DFT results

SrMg2P2 (P-3m1), on the lattice of SrMg2As2
functional: SCAN
hole effective mass mh* harmonically averaged over directions: 0.377 mₑ

ordered Sn0.25Ge0.25Si0.5O2 (P3), under biaxial strain of +2.4% in the (0001) plane
functional: DFT-PBE
hole effective mass mh* harmonically averaged over directions: 2.607 mₑ
E_strain: 3.178 meV per atom
half-trace of the in-plane stress tensor (compression negative): 1.366 GPa

ordered Mg0.25Cd0.25Zn0.5O (Amm2), +1.6% uniaxial deformation along [010]
functional: DFT-PBEsol
hole effective mass mh* harmonically averaged over directions: 0.469 mₑ
E_strain: 0.877 meV per atom
uniaxial stress σ (positive in tension): 1.522 GPa

ScN (P63/mmc), +3.38% shear strain between [0001] and [1-100]
functional: DFT (LDA)
remark: doubtful: the gap is so narrow that the bands may be inverted
hole effective mass mh* harmonically averaged over directions: 0.327 mₑ

gamma-dicalcium silicate
functional: DFT-PBEsol
hole effective mass mh* harmonically averaged over directions: 3.556 mₑ

SnGe2O6 (C222)
functional: DFT-r2SCAN
remark: doubtful
hole effective mass mh* harmonically averaged over directions: 3.665 mₑ

Ca2ScNbO6 (P4/mmm)
functional: DFT-PBE
remark: doubtful
hole effective mass mh* harmonically averaged over directions: 1.394 mₑ

MgCdZn2S4 (P3m1), -1% uniaxial strain along [0001]
functional: DFT-PBEsol
remark: doubtful: the cell isn't fully relaxed
hole effective mass mh* harmonically averaged over directions: 0.475 mₑ
E_strain: 0.590 meV per atom
uniaxial stress σ (positive in tension): -0.921 GPa

Al3As2Sb (I-4m2)
functional: DFT-PBE
hole effective mass mh* harmonically averaged over directions: 0.214 mₑ

Ca5As3H (P63/mcm), -2% biaxial strain in the (0001) plane
functional: DFT-PBE
hole effective mass mh* harmonically averaged over directions: 0.178 mₑ
E_strain: 8.262 meV per atom
half-trace of the in-plane stress tensor (compression negative): -2.878 GPa

K4NaAgCl6 (Cmmm), +3.38% shear strain between [010] and [001]
functional: revPBE+D3(BJ)
remark: doubtful
hole effective mass mh* harmonically averaged over directions: 1.942 mₑ

InGa3Al2As6 (Cm)
functional: WC
hole effective mass mh* harmonically averaged over directions: 0.123 mₑ

YScIn2N4 (Pm)
functional: DFT-PBEsol
hole effective mass mh* harmonically averaged over directions: 0.645 mₑ

CdMnSe2 (Pm), under biaxial strain of +3% in the (100) plane
functional: AM05
remark: doubtful
hole effective mass mh* harmonically averaged over directions: 0.356 mₑ

zinc-blende AlP (F-43m), +2.25% shear strain between [110] and [001]
functional: DFT-PBEsol
hole effective mass mh* harmonically averaged over directions: 0.363 mₑ
E_strain: 1.918 meV per atom
shear stress τ: 1.333 GPa

SnSi2O6 (C222), P = 4 GPa
functional: PW91
remark: doubtful
hole effective mass mh* harmonically averaged over directions: 1.810 mₑ

InP (R-3m), at 12 GPa
functional: revPBE+D3(BJ)
hole effective mass mh* harmonically averaged over directions: 0.231 mₑ
measured: InP (F-43m) at ambient pressure: hole mass = 0.64 m_e (density-of-states)

ordered Mg0.5Zn0.5WO4 (P2)
functional: DFT-PBE
hole effective mass mh* harmonically averaged over directions: 2.338 mₑ

CaPbCl4 (P4/nmm)
functional: DFT (LDA)
hole effective mass mh* harmonically averaged over directions: 1.791 mₑ

WSSe (P-3m1), under biaxial strain of +2% in the (0001) plane, other dimensions fixed
functional: PBE+D3(BJ)
remark: doubtful: the gap is so narrow that the bands may be inverted
hole effective mass mh* harmonically averaged over directions: 0.810 mₑ

hexagonal La2O3 (P-3m1), -1.6% biaxial strain in the (0001) plane
functional: DFT-r2SCAN
remark: doubtful
hole effective mass mh* harmonically averaged over directions: 1.383 mₑ

SnGeO2 (P4mm)
functional: r2SCAN+rVV10
hole effective mass mh* harmonically averaged over directions: 1.076 mₑ

Mg3Hg3Se5S (Cm)
functional: GLLB-SC
hole effective mass mh* harmonically averaged over directions: 0.260 mₑ

ordered Sn0.25Si0.75O2 (C2/m)
functional: DFT-r2SCAN
hole effective mass mh* harmonically averaged over directions: 1.331 mₑ